slab of Ge(111) whose top-layer atoms are each capped with one H, etch step (*Ge)Ge(OH)3 + HF(g) → *GeH + GeF(OH)3(g) (HF breaking the last Ge-Ge back bond; once the site has reacted with 2 H2O), 1.25 nm² surface cell; r²SCAN+rVV10 (remark: may include the relief of strain in an etched pit); bond length d_Ge–H in the product for the bond formed in the reaction 1.53 angstrom